formula & symmetry & case & functional & remark & result \\
\hline
Sn3InO & Pm-3m & -2% biaxial strain in the (001) plane & r²SCAN & doubtful & energy relative to the unstrained cell 6.822 meV/atom \\
Ba4N2HBr & #166 & - & r²SCAN+D3(BJ)-ATM & - & static permittivity 50 \\
CaGe4O9 & #5 & -0.5% equibiaxial strain in (010) & r²SCAN & - & volume 12 Å³/atom \\
In2GaBSb2P2 & #25 & - & r²SCAN & - & volume 24 Å³/atom \\
TiRh5 & Cmmm & - & r²SCAN & without LO-TO splitting & top optical phonon 257 cm-1 \\
Y5InN6 & #10 & - & r²SCAN+D3(BJ) & - & calculated band gap 1.0 eV \\
CsRb2Ir3S6 & #8 & - & MACE-MPA-0 (machine-learned potential) & - & energy of formation -0.6 eV/atom \\
Cd2Sn2AsSb3 & #5 & - & PBEsol & - & lowest optical phonon at the zone centre (negative if imaginary) 32.13 cm⁻¹ \\
HfTaNb4N6 & #187 & - & PBEsol & - & lowest optical phonon at the zone centre (negative if imaginary) 71.11 cm⁻¹; resistivity from phonons at 300 K (in the basal plane) 21.55 μΩ cm; resistivity from phonons at 300 K (along c) 38.80 μΩ cm; electron-phonon coupling constant λ 0.225; electrons' mean free path at 300 K 10.33 nm \\
TiAg2Zn & I4/mmm & - & PBEsol & - & energy of formation 0.0 eV/atom \\
Be3Hg2Se3Te2 & #8 & - & LDA & doubtful: the gap is so narrow that the bands may be inverted & hole mass (harmonic mean over directions) 0.486 m_e \\
CaMgW2O8 & I-4 & - & r²SCAN & doubtful & mean electron mass 2.38 m_e \\